{"formula": "InGaZnO4 with an amorphous structure", "case": "O atom (neighbours Zn at 1.98 Å (which has 5 O), Zn at 2.09 Å (4 O), In at 2.14 Å (4 O), In at 2.36 Å (3 O); 3.03 Å from the defect) at an O vacancy holding one H (charge -1; as H on metal; the missing O was bonded to 2 In, 1 Ga and 1 Zn; nearest metals Zn at 1.6 Å, Ga at 2.2 Å, In at 2.4 Å, Ga at 3.1 Å and In at 3.3 Å)", "xc": "r2SCAN", "remark": "such values missed their lab check; a learned potential made the glass; metals trap two of the electrons, and in HSE06 such forms are almost never as stable as charge +1", "C_Q(¹⁷O) [MHz]": -4.35, "electric field gradient asymmetry parameter": 0.57}